Simulation summary

DFT (r2SCAN) predicts that W on In's site next to interstitial O in bixbyite In2O3 [Ia-3] (charge +3, on the In site with 6 O at 2.13 to 2.23 Å, atom: In with 6 O at 2.08 to 2.39 Å, 3.4 Å from the defect) has a net Bader charge on In in the ground state of 1.93 e and an In Bader charge variation ΔQ with respect to the perfect lattice of 0.00 e.